{"formula": "Cd1 O4 Se1", "sg": "Pmn21", "xc": "r²SCAN", "theoretical density [g cm⁻³]": 5.224, "mean NN distance [Å]": 1.745, "a-axis length [Å]": 6.600, "lattice parameter b [Å]": 4.949, "unit cell dimension c [Å]": 4.970, "mean Cd-site bond distance (CN = 6) [Å]": 2.341}
{"formula": "Pb1 Ti3", "sg": "Cmcm", "xc": "r²SCAN", "theoretical density [g cm⁻³]": 7.923, "mean NN distance [Å]": 2.825, "a-axis length [Å]": 5.799, "lattice parameter b [Å]": 10.60, "unit cell dimension c [Å]": 4.785, "average distance from Pb to its 12 nearest neighbors [Å]": 2.980}
{"formula": "Al4 As2 In1 Sb3", "sg": "I-4m2", "xc": "r²SCAN", "theoretical density [g cm⁻³]": 4.401, "mean NN distance [Å]": 2.598, "a-axis length [Å]": 4.290, "unit cell dimension c [Å]": 30.26, "mean Sb-site bond distance (CN = 4) [Å]": 2.656}
{"formula": "C1 Nb1 Ru1 Ti1", "sg": "P-6m2", "xc": "r²SCAN", "theoretical density [g cm⁻³]": 7.998, "mean NN distance [Å]": 2.284, "a-axis length [Å]": 3.024, "unit cell dimension c [Å]": 13.31, "mean Ti-site bond distance (CN = 3) [Å]": 2.124}
{"formula": "ZrSiC2", "sg": "Pmn21", "xc": "r²SCAN", "theoretical density [g cm⁻³]": 5.056, "mean NN distance [Å]": 1.956, "a-axis length [Å]": 3.324, "lattice parameter b [Å]": 7.988, "unit cell dimension c [Å]": 3.546, "mean Zr-site bond distance (CN = 4) [Å]": 2.325}
{"formula": "Au1 Cl6 In1 Zr1", "sg": "P3m1", "xc": "r²SCAN", "theoretical density [g cm⁻³]": 3.430, "mean NN distance [Å]": 2.495, "a-axis length [Å]": 7.464, "unit cell dimension c [Å]": 6.178, "average distance from In to its 12 nearest neighbors [Å]": 3.755, "average distance from Au to its 12 nearest neighbors [Å]": 3.943}
{"formula": "BaSrCdB2O6", "sg": "Cm", "xc": "HSE06", "theoretical density [g cm⁻³]": 5.238, "mean NN distance [Å]": 1.688, "a-axis length [Å]": 9.529, "lattice parameter b [Å]": 5.282, "unit cell dimension c [Å]": 6.520, "angle between the a and c axes of the conventional cell [deg]": 118.5}
{"formula": "Al1 F6 Li1 Tl2", "sg": "Fm-3m", "xc": "HSE06", "theoretical density [g cm⁻³]": 6.621, "mean NN distance [Å]": 2.098, "a-axis length [Å]": 8.235, "mean Li-site bond distance (CN = 6) [Å]": 2.281}